Relaxed structures from a DFT study of these cases:
- a 2-atom Co cluster on monolayer MoTe2
- a single Co adatom on monolayer MoTe2
- a 3-atom Co cluster on monolayer MoTe2
- a 4-atom Co cluster on monolayer MoTe2
- a 5-atom Co cluster on monolayer MoTe2
- a 6-atom Co cluster on monolayer MoTe2

They can include metastable forms and reference structures, such as a clean host or a free molecule. Learned potentials proposed many of the starting structures, and made any amorphous part.

A slab (CoMo16Te32, net moment 1 μB), relaxed in r2SCAN+rVV10:
49
Lattice="14.1584 0 0 7.0792 12.2615 0 0 0 22.1" pbc="T T F"
Te 12.386 0.934 1.905
Te 8.771 7.197 1.869
Te 16.003 7.199 1.905
Te 1.75 1.037 1.988
Te 5.304 1.025 2.014
Te 8.858 1.021 1.988
Te 3.517 4.096 1.988
Te 7.075 4.088 1.971
Te 5.308 7.146 1.995
Te 7.084 10.223 1.996
Te 10.616 10.221 1.97
Te 14.163 10.211 1.987
Te 17.699 10.218 1.987
Te 10.62 4.077 2.081
Te 14.109 4.116 2.149
Te 12.398 7.157 2.08
Mo 14.133 0.008 3.789
Mo 12.355 2.761 3.835
Mo 1.809 3.042 3.812
Mo 8.793 3.049 3.789
Mo 5.302 3.108 3.779
Mo 7.108 6.139 3.77
Mo 17.679 6.148 3.789
Mo 10.388 6.264 3.761
Mo 14.405 6.312 3.834
Mo 5.308 9.196 3.776
Mo 8.857 9.166 3.77
Mo 15.952 9.174 3.786
Mo 12.375 9.253 3.789
Mo 10.579 12.247 3.779
Mo 14.184 12.247 3.781
Mo 17.73 12.252 3.787
Co 12.378 5.115 4.189
Te 5.303 1.026 5.544
Te 1.762 1.006 5.595
Te 8.852 1.006 5.578
Te 10.577 4.026 5.606
Te 3.55 4.102 5.595
Te 7.065 4.101 5.584
Te 14.197 4.064 5.621
Te 5.326 7.149 5.558
Te 12.421 7.22 5.604
Te 7.091 10.205 5.558
Te 10.6 10.223 5.584
Te 14.173 10.223 5.578
Te 17.707 10.212 5.576
Te 12.387 0.875 5.693
Te 8.777 7.194 5.654
Te 16.055 7.227 5.692

A slab (CoMo16Te32, net moment 1 μB), relaxed in PBEsol:
49
Lattice="13.9651 0 0 6.9826 12.0942 0 0 0 21.7983" pbc="T T F"
Te 12.22 0.899 1.815
Te 8.632 7.111 1.813
Te 15.805 7.109 1.815
Te 1.734 1.009 1.922
Te 8.74 1.008 1.924
Te 3.485 4.041 1.922
Te 6.989 4.04 1.921
Te 5.236 7.05 1.938
Te 6.986 10.082 1.938
Te 10.47 10.069 1.922
Te 13.97 10.068 1.924
Te 17.452 10.081 1.936
Te 5.238 1.008 1.964
Te 10.497 4.045 2.053
Te 13.938 4.047 2.063
Te 12.219 7.028 2.053
Mo 10.503 0.006 3.734
Mo 13.938 0.009 3.734
Mo 12.216 2.683 3.748
Mo 1.798 2.993 3.745
Mo 8.679 2.996 3.744
Mo 5.237 3.069 3.733
Mo 7.004 6.067 3.733
Mo 17.435 6.066 3.733
Mo 10.18 6.216 3.742
Mo 14.259 6.22 3.748
Mo 8.722 9.043 3.733
Mo 15.72 9.042 3.734
Mo 5.236 9.071 3.73
Mo 12.219 9.127 3.744
Mo 10.434 12.072 3.733
Mo 14.003 12.072 3.734
Co 12.22 5.039 4.011
Te 1.736 0.994 5.55
Te 5.236 1.008 5.501
Te 8.739 0.995 5.548
Te 3.498 4.047 5.55
Te 6.976 4.047 5.549
Te 10.456 4.024 5.524
Te 13.982 4.022 5.519
Te 5.237 7.054 5.525
Te 12.217 7.074 5.524
Te 6.983 10.079 5.525
Te 10.457 10.077 5.549
Te 13.982 10.075 5.548
Te 17.457 10.078 5.528
Te 12.22 0.877 5.655
Te 8.617 7.119 5.653
Te 15.825 7.12 5.655

A slab (CoMo16Te32, net moment 1 μB), relaxed in rev-vdW-DF2:
49
Lattice="14.1524 0 0 7.0762 12.2564 0 0 0 22.0907" pbc="T T F"
Te 12.383 0.925 1.866
Te 8.76 7.199 1.859
Te 16.005 7.198 1.866
Te 1.758 1.025 1.966
Te 5.307 1.022 2.003
Te 8.855 1.023 1.967
Te 3.529 4.094 1.966
Te 7.082 4.091 1.963
Te 5.306 7.145 1.981
Te 7.08 10.217 1.981
Te 10.612 10.205 1.963
Te 14.156 10.204 1.968
Te 17.686 10.216 1.98
Te 10.632 4.094 2.088
Te 14.129 4.099 2.102
Te 12.385 7.13 2.088
Mo 10.643 0.007 3.784
Mo 14.126 0.011 3.783
Mo 12.378 2.745 3.804
Mo 1.818 3.036 3.797
Mo 8.797 3.038 3.793
Mo 5.306 3.107 3.781
Mo 7.1 6.145 3.779
Mo 17.667 6.146 3.783
Mo 10.342 6.285 3.791
Mo 14.426 6.293 3.804
Mo 8.842 9.163 3.779
Mo 12.381 9.247 3.793
Mo 15.93 9.164 3.784
Mo 19.459 9.193 3.778
Mo 10.576 12.236 3.781
Mo 14.187 12.236 3.782
Co 12.383 5.107 4.122
Te 1.761 1.008 5.605
Te 5.306 1.022 5.558
Te 8.853 1.008 5.602
Te 3.546 4.099 5.605
Te 7.068 4.1 5.602
Te 10.585 4.067 5.604
Te 14.181 4.069 5.604
Te 5.31 7.148 5.578
Te 12.385 7.184 5.604
Te 7.079 10.212 5.578
Te 10.598 10.213 5.602
Te 14.168 10.213 5.602
Te 17.692 10.213 5.582
Te 12.384 0.897 5.706
Te 8.745 7.207 5.699
Te 16.03 7.212 5.706

A slab (Co2Mo16Te32, net moment 2 μB), relaxed in r2SCAN+rVV10:
50
Lattice="14.1584 0 0 7.0792 12.2615 0 0 0 22.1" pbc="T T F"
Te 12.388 0.962 1.901
Te 8.816 7.17 1.91
Te 15.961 7.17 1.911
Te 1.771 1.03 1.966
Te 5.309 1.005 1.977
Te 8.847 1.028 1.964
Te 3.523 4.089 1.968
Te 7.096 4.089 1.967
Te 5.309 7.151 1.97
Te 7.088 10.23 1.966
Te 10.632 10.194 1.969
Te 14.144 10.194 1.968
Te 17.689 10.229 1.965
Te 10.639 4.084 2.139
Te 14.137 4.082 2.144
Te 12.389 7.095 2.123
Mo 5.31 3.078 3.743
Mo 19.467 9.208 3.748
Mo 10.612 0.013 3.765
Mo 14.164 0.015 3.766
Mo 12.385 2.822 3.836
Mo 1.835 3.015 3.808
Mo 8.786 3.015 3.804
Mo 7.092 6.153 3.767
Mo 17.685 6.153 3.768
Mo 8.842 9.177 3.756
Mo 12.389 9.219 3.795
Mo 15.935 9.178 3.756
Mo 10.595 12.241 3.762
Mo 14.182 12.24 3.761
Mo 10.422 6.253 3.858
Mo 14.355 6.252 3.859
Co 12.393 4.986 4.507
Te 5.31 1.013 5.526
Te 5.31 7.17 5.545
Te 7.087 10.211 5.538
Te 17.69 10.21 5.538
Te 1.78 0.988 5.586
Te 8.838 0.988 5.584
Te 3.604 4.098 5.563
Te 7.018 4.098 5.561
Te 10.602 10.218 5.565
Te 14.175 10.219 5.565
Te 12.388 0.807 5.692
Te 10.32 4.177 5.749
Te 8.726 7.244 5.656
Te 12.386 7.229 5.676
Te 16.052 7.245 5.656
Te 14.464 4.181 5.759
Co 12.392 3.149 6.455

A slab (Co2Mo16Te32, net moment 2 μB), relaxed in r2SCAN+rVV10:
50
Lattice="14.1584 0 0 7.0792 12.2615 0 0 0 22.1" pbc="T T F"
Te 3.538 4.051 1.912
Te 7.11 10.238 1.912
Te 14.106 10.248 1.899
Te 1.769 1.023 1.97
Te 5.323 1.024 1.964
Te 8.856 1.02 1.965
Te 12.382 1.007 1.968
Te 7.066 4.112 1.969
Te 10.604 4.096 1.975
Te 14.168 4.101 1.968
Te 12.395 7.147 1.966
Te 8.821 7.152 1.968
Te 10.623 10.205 1.964
Te 5.258 7.182 2.123
Te 15.936 7.173 2.141
Te 17.684 10.202 2.14
Mo 12.4 3.06 3.743
Mo 10.629 12.256 3.747
Mo 7.093 -0.001 3.765
Mo 10.608 0.08 3.806
Mo 1.795 3.065 3.767
Mo 5.29 3.068 3.756
Mo 8.82 3.056 3.761
Mo 7.098 6.12 3.796
Mo 14.085 6.099 3.807
Mo 10.613 6.162 3.761
Mo 8.837 9.212 3.756
Mo 12.396 9.184 3.765
Mo 15.718 9.319 3.833
Mo 7.093 12.24 3.767
Mo 3.545 5.9 3.86
Mo 5.511 9.306 3.86
Co 17.589 8.238 4.511
Te 1.786 1.013 5.545
Te 5.306 1.032 5.538
Te 10.611 4.092 5.527
Te 10.608 10.215 5.537
Te 8.824 1.048 5.584
Te 12.429 1.071 5.561
Te 14.136 4.027 5.562
Te 7.071 4.072 5.565
Te 8.858 7.167 5.565
Te 12.354 7.161 5.584
Te 3.559 3.933 5.656
Te 5.375 7.114 5.678
Te 7.221 10.278 5.655
Te 13.972 10.326 5.69
Te 15.857 6.838 5.76
Te 17.933 10.437 5.759
Co 16.001 9.154 6.439

A slab (Co2Mo16Te32, net moment 2 μB), relaxed in r2SCAN+rVV10:
50
Lattice="14.1584 0 0 7.0792 12.2615 0 0 0 22.1" pbc="T T F"
Te 12.363 0.836 1.79
Te 8.801 0.997 1.915
Te 7.032 4.1 1.926
Te 10.483 4.136 1.851
Te 8.865 7.175 1.946
Te 15.995 7.159 1.933
Te 17.693 10.172 1.925
Te 5.242 1.03 1.972
Te 3.546 4.135 1.953
Te 5.335 7.153 1.976
Te 7.109 10.202 1.958
Te 10.607 10.233 1.993
Te 14.124 10.179 1.961
Te 1.697 1.131 2.133
Te 12.447 7.078 2.104
Te 14.084 4.054 2.353
Mo 11.955 2.714 3.637
Mo 8.789 3.062 3.693
Mo 5.335 9.203 3.75
Mo 15.948 9.186 3.747
Mo 14.124 12.25 3.724
Mo 17.681 12.225 3.691
Mo 3.514 0.009 3.796
Mo 5.302 3.1 3.76
Mo 7.12 6.133 3.752
Mo 10.501 6.12 3.814
Mo 3.578 6.156 3.803
Mo 8.849 9.181 3.788
Mo 12.369 9.2 3.785
Mo 21.125 12.162 3.824
Mo 1.989 3.241 3.941
Mo 14.427 6.288 3.907
Co 12.567 4.814 4.537
Co 13.977 2.388 4.686
Te 5.308 1.033 5.547
Te 8.818 1 5.477
Te 7.094 4.082 5.535
Te 14.161 10.227 5.539
Te 17.702 10.23 5.522
Te 1.745 1.002 5.648
Te 5.376 7.18 5.552
Te 8.821 7.16 5.619
Te 12.404 7.177 5.623
Te 7.077 10.161 5.605
Te 10.609 10.224 5.585
Te 12.267 0.875 5.705
Te 10.476 3.981 5.654
Te 3.74 4.181 5.697
Te 16.115 7.303 5.684
Te 14.566 4.372 6.025

A slab (Co2Mo16Te32, net moment 2 μB), relaxed in r2SCAN+rVV10:
50
Lattice="14.1584 0 0 7.0792 12.2615 0 0 0 22.1" pbc="T T F"
Te 1.784 1.048 2.039
Te 5.321 1.024 1.978
Te 8.857 1.018 1.991
Te 12.395 1.026 2.012
Te 7.065 4.08 1.992
Te 10.618 4.091 1.973
Te 14.188 4.086 2.039
Te 5.296 7.144 1.992
Te 8.842 7.148 1.99
Te 12.391 7.147 1.976
Te 15.936 7.162 1.978
Te 7.082 10.215 1.973
Te 10.616 10.223 1.976
Te 14.167 10.223 1.984
Te 17.699 10.226 1.991
Te 3.498 4.063 2.075
Mo 7.077 0.005 3.785
Mo 5.33 3.022 3.803
Mo 8.854 3.069 3.776
Mo 12.365 3.086 3.788
Mo 7.069 6.125 3.786
Mo 10.62 6.124 3.779
Mo 14.18 6.179 3.782
Mo 17.671 6.171 3.802
Mo 5.315 9.199 3.777
Mo 8.844 9.2 3.778
Mo 12.387 9.195 3.762
Mo 15.931 9.192 3.785
Mo 7.086 12.231 3.788
Mo 10.671 12.257 3.782
Mo 17.689 12.256 3.799
Mo 15.889 3.043 3.875
Te 5.326 1.006 5.608
Te 8.841 1.027 5.579
Te 12.412 1.035 5.56
Te 3.623 4.135 5.649
Te 7.096 4.082 5.58
Te 10.593 4.095 5.583
Te 5.313 7.169 5.58
Te 8.848 7.152 5.569
Te 12.378 7.178 5.566
Te 15.923 7.174 5.608
Te 7.073 10.192 5.583
Te 10.636 10.196 5.566
Te 14.155 10.216 5.566
Te 17.698 10.208 5.579
Te 1.784 0.871 5.664
Te 14.035 4.175 5.664
Co 15.858 3.025 6.604
Co 13.961 1.93 7.432

A slab (Co2Mo16Te32, net moment 4 μB), relaxed in r2SCAN+rVV10:
50
Lattice="14.1584 0 0 7.0792 12.2615 0 0 0 22.1" pbc="T T F"
Te 1.772 1.022 2.015
Te 5.306 1.026 2.004
Te 8.852 1.025 1.991
Te 12.386 1.021 1.994
Te 3.548 4.095 1.996
Te 7.072 4.087 2.008
Te 10.617 4.088 2.007
Te 14.157 4.09 1.992
Te 12.388 7.147 1.99
Te 5.311 7.152 2.002
Te 8.846 7.159 2.009
Te 15.931 7.152 2
Te 7.077 10.208 1.994
Te 10.614 10.22 2.007
Te 14.167 10.214 1.984
Te 17.7 10.216 1.999
Mo 10.616 0.002 3.79
Mo 5.296 3.073 3.801
Mo 8.842 3.061 3.796
Mo 12.395 3.063 3.795
Mo 15.936 3.095 3.785
Mo 3.541 6.132 3.797
Mo 7.077 6.131 3.8
Mo 10.621 6.138 3.797
Mo 14.154 6.131 3.789
Mo 5.311 9.194 3.796
Mo 8.832 9.204 3.802
Mo 12.407 9.19 3.776
Mo 15.928 9.196 3.792
Mo 14.169 12.248 3.778
Mo 21.218 12.239 3.786
Mo 10.627 12.259 3.802
Te 1.752 1.034 5.577
Te 5.33 0.998 5.596
Te 8.847 1.017 5.585
Te 12.384 1.019 5.585
Te 3.536 4.099 5.604
Te 7.078 4.088 5.593
Te 10.618 4.087 5.585
Te 14.157 4.094 5.588
Te 5.307 7.155 5.593
Te 8.848 7.152 5.591
Te 12.393 7.154 5.587
Te 15.926 7.154 5.586
Te 7.067 10.216 5.607
Te 10.651 10.213 5.591
Te 14.155 10.218 5.592
Te 17.697 10.217 5.585
Co 11.61 11.68 7.583
Co 2.633 0.519 7.874

A slab (Co2Mo16Te32, net moment 2 μB), relaxed in r2SCAN+rVV10:
50
Lattice="14.1584 0 0 7.0792 12.2615 0 0 0 22.1" pbc="T T F"
Te 1.769 0.948 1.94
Te 12.389 0.948 1.94
Te 5.387 7.162 1.931
Te 8.773 7.161 1.93
Te 10.5 10.242 1.88
Te 17.818 10.242 1.88
Te 5.305 0.954 2.018
Te 8.853 0.953 2.017
Te 3.565 4.055 2.039
Te 7.079 4.063 2.017
Te 10.592 4.055 2.039
Te 12.222 7.158 1.963
Te 16.097 7.16 1.963
Te 7.08 10.203 2.035
Te 14.158 4.016 2.074
Te 14.158 10.062 2.089
Mo 14.158 0.016 3.794
Mo 1.817 2.863 3.794
Mo 12.34 2.863 3.794
Mo 5.32 3.012 3.794
Mo 8.837 3.011 3.794
Co 12.904 5.436 3.794
Co 15.412 5.437 3.794
Mo 3.751 6.181 3.794
Mo 7.081 6.17 3.794
Mo 10.408 6.181 3.794
Mo 14.159 7.748 3.794
Mo 5.29 9.159 3.794
Mo 8.87 9.157 3.794
Mo 12.033 9.262 3.794
Mo 16.282 9.264 3.794
Mo 10.564 12.175 3.794
Mo 14.158 12.188 3.794
Mo 17.751 12.176 3.794
Te 14.159 4.016 5.514
Te 3.564 4.056 5.549
Te 10.592 4.055 5.55
Te 14.158 10.061 5.499
Te 1.769 0.948 5.649
Te 12.389 0.948 5.649
Te 5.305 0.954 5.571
Te 8.853 0.953 5.571
Te 7.079 4.063 5.572
Te 12.222 7.158 5.625
Te 16.097 7.16 5.625
Te 7.08 10.203 5.554
Te 5.387 7.162 5.657
Te 8.773 7.161 5.658
Te 10.5 10.242 5.708
Te 17.818 10.242 5.708

A slab (Co2Mo16Te32, net moment 2 μB), relaxed in PBEsol:
50
Lattice="13.9651 0 0 6.9826 12.0942 0 0 0 21.7983" pbc="T T F"
Te 5.249 1.007 1.918
Te 8.735 1.004 1.932
Te 12.228 1.013 1.95
Te 6.969 4.025 1.929
Te 10.465 4.038 1.907
Te 5.225 7.046 1.929
Te 12.224 7.049 1.921
Te 8.723 7.052 1.931
Te 15.716 7.066 1.918
Te 6.984 10.067 1.907
Te 10.471 10.085 1.921
Te 13.976 10.085 1.927
Te 17.456 10.086 1.932
Te 1.76 1.033 1.98
Te 3.45 4.007 2.009
Te 13.994 4.031 1.98
Mo 3.545 0.001 3.734
Mo 6.98 0.007 3.737
Mo 5.256 2.985 3.748
Mo 8.732 3.029 3.725
Mo 12.188 3.053 3.729
Mo 6.972 6.041 3.732
Mo 10.474 6.037 3.728
Mo 13.993 6.093 3.735
Mo 17.433 6.083 3.748
Mo 5.243 9.071 3.725
Mo 8.72 9.075 3.728
Mo 12.219 9.07 3.713
Mo 15.716 9.065 3.737
Mo 6.992 12.052 3.729
Mo 17.45 12.091 3.747
Mo 15.678 3.005 3.822
Te 8.724 1.014 5.537
Te 12.256 1.029 5.513
Te 6.997 4.029 5.538
Te 10.445 4.038 5.544
Te 5.242 7.069 5.538
Te 8.727 7.054 5.527
Te 12.209 7.08 5.525
Te 6.974 10.05 5.544
Te 10.491 10.057 5.525
Te 13.962 10.077 5.526
Te 17.46 10.071 5.537
Te 1.748 0.845 5.62
Te 5.252 0.997 5.568
Te 3.58 4.082 5.591
Te 13.825 4.115 5.62
Te 15.709 7.073 5.568
Co 15.652 2.99 6.582
Co 13.838 1.942 7.217

A slab (Co2Mo16Te32, net moment 2 μB), relaxed in rev-vdW-DF2:
50
Lattice="14.1524 0 0 7.0762 12.2564 0 0 0 22.0907" pbc="T T F"
Te 1.785 1.04 2.018
Te 5.324 1.022 1.96
Te 8.854 1.019 1.98
Te 12.394 1.028 1.996
Te 3.496 4.061 2.05
Te 7.06 4.078 1.978
Te 10.603 4.092 1.952
Te 14.177 4.09 2.018
Te 5.292 7.139 1.978
Te 8.838 7.146 1.977
Te 12.385 7.147 1.961
Te 15.931 7.164 1.961
Te 7.077 10.2 1.952
Te 10.612 10.216 1.961
Te 14.164 10.22 1.974
Te 17.693 10.223 1.98
Mo 7.076 0.008 3.789
Mo 5.319 3.025 3.801
Mo 8.848 3.07 3.781
Mo 12.352 3.097 3.781
Mo 7.064 6.121 3.786
Mo 10.615 6.119 3.779
Mo 14.181 6.181 3.778
Mo 17.662 6.158 3.801
Mo 5.313 9.192 3.78
Mo 8.838 9.197 3.779
Mo 12.382 9.191 3.763
Mo 15.928 9.188 3.79
Mo 7.089 12.213 3.781
Mo 10.674 12.254 3.778
Mo 17.687 12.255 3.8
Mo 15.884 3.042 3.859
Te 5.321 1.009 5.625
Te 8.843 1.028 5.598
Te 12.428 1.047 5.568
Te 7.085 4.081 5.597
Te 10.586 4.094 5.602
Te 8.844 7.148 5.584
Te 5.308 7.159 5.597
Te 12.375 7.175 5.58
Te 15.918 7.168 5.625
Te 7.068 10.185 5.602
Te 10.633 10.193 5.58
Te 14.15 10.212 5.583
Te 17.695 10.209 5.598
Te 1.781 0.863 5.662
Te 3.606 4.125 5.661
Te 14.021 4.175 5.662
Co 15.835 3.014 6.637
Co 13.997 1.954 7.355

A slab (Co2Mo16Te32, net moment 2 μB), relaxed in PBEsol:
50
Lattice="13.9651 0 0 6.9826 12.0942 0 0 0 21.7983" pbc="T T F"
Te 13.862 10.138 1.756
Te 1.74 1.011 1.907
Te 5.241 1.024 1.891
Te 8.749 0.996 1.899
Te 12.218 0.984 1.911
Te 3.482 4.012 1.864
Te 10.457 4.041 1.903
Te 13.985 4.045 1.911
Te 6.967 4.055 1.897
Te 12.24 7.043 1.9
Te 8.7 7.056 1.897
Te 6.995 10.096 1.864
Te 10.462 10.066 1.892
Te 5.167 7.095 2.103
Te 15.719 7.084 2.092
Te 17.437 10.058 2.09
Mo 1.775 3.016 3.723
Mo 5.219 3.032 3.701
Mo 8.698 3.01 3.698
Mo 12.227 3.019 3.679
Mo 7.015 6.028 3.74
Mo 10.47 6.08 3.698
Mo 8.711 9.082 3.701
Mo 12.232 9.065 3.687
Mo 15.416 9.243 3.717
Mo 7.004 12.073 3.723
Mo 10.483 12.089 3.686
Mo 13.976 12.087 3.687
Mo 10.475 0.069 3.766
Mo 3.474 5.817 3.842
Mo 13.907 6.011 3.767
Mo 5.428 9.2 3.842
Co 17.312 8.145 4.521
Te 1.772 0.992 5.509
Te 5.241 1.014 5.48
Te 8.697 1.023 5.529
Te 12.271 1.075 5.519
Te 6.981 4.009 5.52
Te 10.463 4.037 5.472
Te 13.933 3.952 5.52
Te 8.747 7.067 5.52
Te 12.19 7.075 5.529
Te 10.47 10.072 5.48
Te 3.52 3.856 5.629
Te 5.322 7.006 5.619
Te 7.148 10.141 5.629
Te 13.764 10.195 5.649
Te 15.636 6.637 5.798
Te 17.78 10.351 5.795
Co 15.827 9.002 6.054

A slab (Co2Mo16Te32, net moment 2 μB), relaxed in rev-vdW-DF2:
50
Lattice="14.1524 0 0 7.0762 12.2564 0 0 0 22.0907" pbc="T T F"
Te 14.051 10.272 1.796
Te 1.764 1.024 1.947
Te 5.311 1.038 1.936
Te 8.867 1.012 1.946
Te 3.531 4.069 1.914
Te 7.061 4.111 1.944
Te 10.598 4.095 1.947
Te 8.815 7.149 1.944
Te 12.402 7.136 1.946
Te 7.087 10.228 1.914
Te 10.602 10.202 1.936
Te 12.382 1 1.955
Te 14.17 4.098 1.955
Te 5.24 7.189 2.143
Te 15.923 7.171 2.122
Te 17.672 10.201 2.124
Mo 12.39 3.061 3.729
Mo 12.399 9.19 3.735
Mo 14.163 12.244 3.735
Mo 10.62 12.253 3.734
Mo 10.618 0.067 3.818
Mo 1.797 3.053 3.771
Mo 5.292 3.072 3.752
Mo 8.815 3.053 3.751
Mo 7.104 6.112 3.795
Mo 14.097 6.093 3.817
Mo 10.609 6.159 3.75
Mo 8.831 9.201 3.752
Mo 15.635 9.356 3.754
Mo 7.1 12.238 3.772
Mo 3.518 5.911 3.894
Mo 5.485 9.318 3.894
Co 17.543 8.257 4.579
Te 5.311 1.024 5.535
Te 10.604 4.091 5.531
Te 10.614 10.209 5.535
Te 1.796 1.006 5.567
Te 8.814 1.037 5.583
Te 12.436 1.09 5.575
Te 14.12 4.007 5.574
Te 7.075 4.064 5.579
Te 8.863 7.162 5.578
Te 12.355 7.169 5.583
Te 3.567 3.916 5.677
Te 5.388 7.103 5.686
Te 7.238 10.273 5.677
Te 13.964 10.322 5.695
Te 15.843 6.729 5.872
Te 18.017 10.493 5.873
Co 16.055 9.117 6.111

A slab (Co3Mo16Te32, net moment 3 μB), relaxed in r2SCAN+rVV10:
51
Lattice="14.1584 0 0 7.0792 12.2615 0 0 0 22.1" pbc="T T F"
Te 1.773 1.048 2.03
Te 5.304 1.011 1.979
Te 8.841 1.017 1.976
Te 12.391 1.01 1.957
Te 3.531 4.082 2.041
Te 7.077 4.092 1.966
Te 10.61 4.095 1.957
Te 5.304 7.149 1.98
Te 12.412 7.142 2.03
Te 15.92 7.148 2.041
Te 8.86 7.158 1.994
Te 7.089 10.224 1.994
Te 10.627 10.223 1.998
Te 14.147 10.218 1.979
Te 17.701 10.213 1.966
Te 14.171 4.095 2.074
Mo 3.558 0.001 3.8
Mo 14.131 0.01 3.79
Mo 5.35 3.032 3.777
Mo 12.307 3.018 3.77
Mo 1.796 3.053 3.843
Mo 8.849 3.076 3.759
Mo 3.563 6.144 3.814
Mo 7.076 6.131 3.773
Mo 10.614 6.102 3.79
Mo 14.161 6.159 3.843
Mo 5.308 9.194 3.773
Mo 8.858 9.201 3.79
Mo 12.399 9.211 3.799
Mo 15.919 9.248 3.777
Mo 14.148 12.255 3.779
Mo 17.708 12.256 3.759
Te 8.851 1.023 5.546
Te 1.767 0.943 5.638
Te 5.326 1.013 5.593
Te 12.356 0.995 5.585
Te 14.01 4.001 5.631
Te 3.66 4.108 5.629
Te 7.106 4.084 5.566
Te 10.58 4.072 5.585
Te 8.839 7.148 5.573
Te 5.349 7.176 5.583
Te 12.319 7.19 5.638
Te 16.006 7.247 5.629
Te 7.071 10.212 5.573
Te 10.622 10.219 5.59
Te 14.159 10.237 5.593
Te 17.709 10.242 5.566
Co 15.929 3.156 6.672
Co 14.238 6.086 6.672
Co 16.171 5.249 7.52

A slab (Co3Mo16Te32, net moment 5 μB), relaxed in r2SCAN+rVV10:
51
Lattice="14.1584 0 0 7.0792 12.2615 0 0 0 22.1" pbc="T T F"
Te 1.765 1.019 1.968
Te 5.317 1.026 1.992
Te 8.878 1.007 2.046
Te 12.372 1.004 2.046
Te 3.547 4.092 1.992
Te 7.087 4.092 1.999
Te 10.612 4.087 1.969
Te 14.156 4.076 1.965
Te 8.845 7.147 1.969
Te 12.381 7.148 1.968
Te 15.935 7.141 1.955
Te 5.311 7.185 2.046
Te 7.055 10.212 2.046
Te 10.608 10.221 1.965
Te 14.152 10.23 1.955
Te 17.721 10.231 2.08
Mo 0.038 0.022 3.805
Mo 3.529 0.004 3.77
Mo 1.768 3.055 3.77
Mo 5.315 3.069 3.79
Mo 8.873 3.091 3.794
Mo 12.373 3.104 3.771
Mo 7.113 6.139 3.794
Mo 10.607 6.124 3.771
Mo 14.167 6.126 3.751
Mo 17.667 6.132 3.794
Mo 8.874 9.163 3.771
Mo 12.389 9.206 3.751
Mo 15.862 9.158 3.763
Mo 14.144 12.234 3.794
Mo 10.626 0.013 3.872
Mo 5.325 9.196 3.872
Te 12.39 7.154 5.537
Te 1.81 1.045 5.591
Te 5.29 1.016 5.574
Te 8.77 1.069 5.622
Te 12.493 1.104 5.649
Te 3.525 4.073 5.574
Te 7.088 4.092 5.581
Te 10.627 4.108 5.593
Te 14.164 4.109 5.557
Te 5.311 7.06 5.622
Te 8.871 7.15 5.593
Te 15.892 7.129 5.58
Te 10.641 10.211 5.557
Te 14.12 10.198 5.58
Te 7.202 10.267 5.649
Te 17.543 10.128 5.665
Co 19.472 9.239 6.791
Co 17.738 12.243 6.79
Co 19.682 11.364 7.695

A slab (Co3Mo16Te32, net moment 5 μB), relaxed in r2SCAN+rVV10:
51
Lattice="14.1584 0 0 7.0792 12.2615 0 0 0 22.1" pbc="T T F"
Te 5.306 1.016 1.968
Te 8.841 1.017 1.967
Te 12.396 1.01 1.956
Te 1.77 1.054 2.046
Te 3.516 4.082 2.046
Te 7.068 4.091 1.965
Te 10.613 4.1 1.956
Te 12.417 7.137 2.046
Te 15.912 7.135 2.046
Te 5.305 7.15 1.967
Te 8.856 7.157 1.992
Te 7.087 10.222 1.992
Te 10.627 10.223 1.999
Te 14.152 10.218 1.968
Te 17.695 10.206 1.965
Te 14.181 4.1 2.078
Mo 3.574 0.009 3.794
Mo 14.127 0 3.795
Mo 5.335 3.032 3.771
Mo 12.324 3.028 3.763
Mo 8.85 3.074 3.75
Mo 7.068 6.136 3.77
Mo 10.603 6.104 3.795
Mo 3.579 6.154 3.805
Mo 5.308 9.184 3.77
Mo 8.855 9.2 3.79
Mo 12.413 9.221 3.794
Mo 15.912 9.235 3.771
Mo 14.147 12.255 3.77
Mo 17.706 12.258 3.75
Mo 1.783 3.066 3.871
Mo 14.165 6.142 3.871
Te 8.851 1.023 5.537
Te 1.771 0.931 5.621
Te 5.333 1.019 5.593
Te 12.351 0.998 5.58
Te 3.662 4.135 5.648
Te 7.102 4.08 5.557
Te 10.579 4.067 5.58
Te 8.828 7.148 5.574
Te 5.349 7.175 5.592
Te 12.31 7.199 5.621
Te 16.031 7.235 5.648
Te 7.064 10.203 5.574
Te 10.629 10.224 5.581
Te 14.167 10.24 5.593
Te 17.703 10.241 5.557
Te 14.003 3.997 5.666
Co 15.932 3.107 6.796
Co 14.197 6.113 6.796
Co 16.152 5.238 7.68

A slab (Co3Mo16Te32, net moment 5 μB), relaxed in r2SCAN+rVV10:
51
Lattice="14.1584 0 0 7.0792 12.2615 0 0 0 22.1" pbc="T T F"
Te 1.781 1.028 1.966
Te 5.32 1.016 2
Te 8.865 1.015 2.046
Te 12.362 1.018 2.03
Te 3.545 4.084 1.996
Te 7.091 4.082 2.001
Te 10.613 4.095 1.992
Te 14.158 4.086 1.977
Te 5.311 7.141 1.972
Te 8.852 7.161 2.003
Te 12.382 7.157 2
Te 15.928 7.152 1.98
Te 7.086 10.211 1.993
Te 10.612 10.212 2.003
Te 14.148 10.221 1.989
Te 17.69 10.235 2.026
Mo 0.032 0.006 3.762
Mo 3.532 0.004 3.782
Mo 5.318 3.062 3.791
Mo 8.868 3.087 3.808
Mo 12.383 3.104 3.784
Mo 15.921 3.058 3.78
Mo 3.543 6.139 3.78
Mo 7.075 6.136 3.785
Mo 10.613 6.127 3.798
Mo 14.165 6.125 3.775
Mo 5.319 9.169 3.769
Mo 8.85 9.195 3.81
Mo 12.392 9.204 3.797
Mo 15.891 9.187 3.782
Mo 14.151 12.235 3.807
Mo 17.692 12.254 3.842
Te 1.778 1.023 5.58
Te 5.292 1.018 5.584
Te 8.783 1.058 5.645
Te 12.485 1.073 5.626
Te 3.536 4.088 5.57
Te 7.073 4.103 5.587
Te 10.629 4.097 5.607
Te 14.169 4.104 5.579
Te 5.312 7.142 5.582
Te 8.847 7.146 5.591
Te 12.395 7.15 5.576
Te 15.919 7.137 5.575
Te 17.698 10.11 5.62
Te 7.044 10.241 5.574
Te 10.624 10.225 5.588
Te 14.156 10.206 5.608
Co 17.73 12.243 6.73
Co 19.66 11.202 7.497
Co 18.045 12.039 8.924
